Simulation summary

With PBEsol, we obtain for Zr2CO (P4/mmm, no. 123) (remark: doubtful: the cell and its end members may not have kept one structure) an alloy formation enthalpy from the Fm-3m parent compounds ZrC and ZrO of -131.6 meV per atom. With r2SCAN, we obtain for Zr4C3O (Pm-3m, no. 221) (remark: doubtful: the cell and its end members may not have kept one structure) an alloy formation enthalpy from the Fm-3m parent compounds ZrC and ZrO of -129.4 meV per atom.